{"formula": "alpha-quartz SiO2", "sg": "P3_221", "case": "Tc atom occupying a Si lattice site (Tc(Si)), charge 0, spin 1/2, about C2 symmetry, nucleus: Si with 4 O at 1.61 to 1.62 Å, 3.16 Å from the atom with the most spin, mean of 2 alike", "xc": "HSE06 hybrid DFT", "remark": "the ground state is unsure", "N↑ − N↓ in the atom's Voronoi cell [electrons]": 0.005, "integrated s spin density inside the atomic PAW sphere [electrons]": 0.002, "l = 1 component of the spin population in the atom's PAW sphere [electrons]": 0.003, "integrated d spin density inside the atomic PAW sphere [electrons]": 0.001}
{"formula": "monoclinic HfO2", "case": "Si-Zr pair (Si(Hf)–Zr(Hf)), charge +1, spin 1/2, about C1 symmetry, nucleus: Hf with 7 O at 2.02 to 2.27 Å, 2.15 Å from the atom with the most spin", "xc": "DD-PBE0 on HSE06 geometries", "N↑ − N↓ in the atom's Voronoi cell [electrons]": -0.002}
{"formula": "zinc-blende Si0.5Ge0.5", "case": "Au atom occupying a Si lattice site (Au(Si)), an ordered alloy, charge +1, spin 1, about C1 symmetry, nucleus: Si with 4 Ge at 2.39 to 2.40 Å, 3.96 Å from the atom with the most spin", "xc": "PBEsol on HSE06 geometries", "remark": "the ground state is unsure", "N↑ − N↓ in the atom's Voronoi cell [electrons]": 0.038}
{"formula": "Ge-I", "case": "P-vacancy pair (P(Ge)–V(Ge)), at the measured lattice, charge -2, spin 1/2, about Cs symmetry, nucleus: Ge with 4 Ge at 2.45 to 2.49 Å, 4.33 Å from the atom with the most spin, mean of 2 alike", "xc": "DD-PBE0 on HSE06 geometries", "remark": "probably depends on the cell's size; sensitive to the k-mesh", "N↑ − N↓ in the atom's Voronoi cell [electrons]": 0.034}
{"formula": "4H-SiC", "case": "B-Cl pair (B(C)–Cl(C)), 4H polytype, charge -1, spin 1/2, on the hexagonal site of C and the quasi-cubic site of C, about C1 symmetry, nucleus: Si with 4 C at 1.89 to 1.90 Å and 1 Si at 2.64 Å, 2.64 Å from the atom with the most spin", "xc": "HSE06 hybrid DFT", "N↑ − N↓ in the atom's Voronoi cell [electrons]": 0.059, "integrated s spin density inside the atomic PAW sphere [electrons]": 0.001, "l = 1 component of the spin population in the atom's PAW sphere [electrons]": 0.002, "integrated d spin density inside the atomic PAW sphere [electrons]": 0.015}
{"formula": "ordered Hf0.5Zr0.5O2", "sg": "Pc", "case": "Al-F pair (Al(Hf)–F(O)), polar orthorhombic phase, Hf and Zr in alternate (001) planes, charge -1, spin 1/2, on the O site with 2 Hf and 1 Zr at a mean 2.11 Å, about C1 symmetry, nucleus: Zr with 7 O at 2.07 to 2.26 Å, 3.52 Å from the atom with the most spin", "xc": "DD-PBE0 on HSE06 geometries", "N↑ − N↓ in the atom's Voronoi cell [electrons]": 0.023}
{"formula": "zinc-blende GaAs", "sg": "F-43m", "case": "Ga on As's site next to S on As's site, charge +1, spin 1, about Cs symmetry, nucleus: Ga with 3 As at 2.43 to 2.47 Å and 1 Ga at 2.52 Å, 2.52 Å from the atom with the most spin, mean of 2 alike", "xc": "HSE06 hybrid DFT", "remark": "the ground state is unsure", "N↑ − N↓ in the atom's Voronoi cell [electrons]": 0.191, "integrated s spin density inside the atomic PAW sphere [electrons]": 0.020, "l = 1 component of the spin population in the atom's PAW sphere [electrons]": 0.140, "integrated d spin density inside the atomic PAW sphere [electrons]": 0.017}
{"formula": "zircon-type HfSiO4", "case": "Si-vacancy pair (Si(Hf)–V(O)), charge +1, spin 1/2, about Cs symmetry, nucleus: Hf with 8 O at 2.10 to 2.28 Å, 3.65 Å from the atom with the most spin", "xc": "r²SCAN on HSE06 geometries", "remark": "this charge is never the stable one", "N↑ − N↓ in the atom's Voronoi cell [electrons]": 0.012}
{"formula": "wurtzite GaN", "sg": "P63mc", "case": "Pt on Ga's site, charge -1, spin 1, about C3v symmetry, nucleus: Pt with 4 N at 2.09 to 2.18 Å, part of the defect and with the most spin", "xc": "r²SCAN on HSE06 geometries", "N↑ − N↓ in the atom's Voronoi cell [electrons]": 1.109}
{"formula": "wurtzite AlN", "sg": "P6_3mc", "case": "Ti-Zr pair (Ti(Al)–Zr(Al)), charge +1, spin 1/2, about Cs symmetry, nucleus: Ti with 4 N at 1.94 to 2.07 Å, part of the defect and with the most spin", "xc": "PBEsol on HSE06 geometries", "N↑ − N↓ in the atom's Voronoi cell [electrons]": 0.662}
{"formula": "θ-Al2O3", "sg": "C2/m", "case": "F on O's site next to a vacancy of O, charge 0, spin 1/2, on the O site with 3 Al at a mean 1.83 Å and the O site with 3 Al at a mean 1.79 Å, about C1 symmetry, nucleus: F with 3 Al at 1.92 to 2.14 Å, part of the defect, 2.14 Å from the atom with the most spin", "xc": "HSE06 hybrid DFT", "N↑ − N↓ in the atom's Voronoi cell [electrons]": 0.035, "integrated s spin density inside the atomic PAW sphere [electrons]": 0.003, "l = 1 component of the spin population in the atom's PAW sphere [electrons]": 0.008}
{"formula": "diamond cubic Si", "sg": "Fd-3m", "case": "Bi on Si's site next to a vacancy of Si, charge 0, spin 1/2, about Cs symmetry, nucleus: Si with 4 Si at 2.36 Å, 6.66 Å from the atom with the most spin", "xc": "DD-PBE0 on HSE06 geometries", "remark": "the ground state is unsure; may be spin-contaminated", "N↑ − N↓ in the atom's Voronoi cell [electrons]": -0.026}
{"formula": "diamond (C)", "case": "Al-Be pair (Al(C)–Be(C)), charge 0, spin 1/2, about Cs symmetry, nucleus: Al with 6 C at 1.87 to 2.22 Å and 1 Be at 1.94 Å, part of the defect, 1.97 Å from the atom with the most spin", "xc": "PBEsol on HSE06 geometries", "N↑ − N↓ in the atom's Voronoi cell [electrons]": 0.048}
{"formula": "ZrSiO4", "sg": "I41/amd", "case": "La on Zr's site next to a vacancy of O, charge -2, spin 1/2, about Cs symmetry, nucleus: Zr with 7 O at 2.13 to 2.32 Å, with the most spin", "xc": "r²SCAN on HSE06 geometries", "N↑ − N↓ in the atom's Voronoi cell [electrons]": 0.479}
{"formula": "B1 MgO", "case": "Ti-vacancy pair (Ti(Mg)–V(O)), charge +1, spin 1/2, about C2v symmetry, nucleus: Ti with 5 O at 2.01 to 2.13 Å, part of the defect and with the most spin", "xc": "r²SCAN on HSE06 geometries", "N↑ − N↓ in the atom's Voronoi cell [electrons]": 0.905}
{"formula": "rutile SnO2", "case": "Ag atom occupying a Sn lattice site (Ag(Sn)), charge -1, spin 1, about D2h symmetry, nucleus: Ag with 6 O at 2.12 to 2.14 Å, part of the defect and with the most spin", "xc": "HSE06 hybrid DFT", "N↑ − N↓ in the atom's Voronoi cell [electrons]": 0.888, "integrated s spin density inside the atomic PAW sphere [electrons]": -0.008, "l = 1 component of the spin population in the atom's PAW sphere [electrons]": -0.010, "integrated d spin density inside the atomic PAW sphere [electrons]": 0.928, "f-orbital spin population in the atom's PAW sphere [electrons]": -0.001}